Calculated properties

Formula  Space group  System  Method  Semilocal ionisation energy [eV]  Semilocal electron affinity [eV]
rhombohedral BaGe(BO3)2(10-14) surface  R-3  -  r²SCAN+rVV10  6.95  1.98
orthorhombic LaO(NO3)  Pcca  (010) surface  r2SCAN  8.40  4.94
monoclinic Ta4V2Re4O29(001) surface  C2  -  r²SCAN+rVV10  9.36  7.42
orthorhombic Cs2LiAlAs2(010) surface  Ibam  -  r²SCAN+rVV10  1.57  -0.17
tetragonal K2LiCuTe2(001) surface  P-4m2  -  r²SCAN+rVV10  2.29  0.61
rhombohedral Ag2HfCl6(0001) surface  R-3  -  r²SCAN+rVV10  7.45  3.96
rhombohedral (NH4)2ThW6(S2)6(S6)S2Br14(0001) surface  R-3  against: water  r²SCAN+rVV10  4.85  2.34
tetragonal HgZn13Ga2Al2S16Cl8(001) surface  P-4  -  r²SCAN+rVV10  8.53  6.40
RbMgAs  P4/nmm  (001) surface  r²SCAN+rVV10  1.81  0.16
orthorhombic GaTi2VO8(001) surface  Cmce  -  r²SCAN+rVV10  7.61  6.24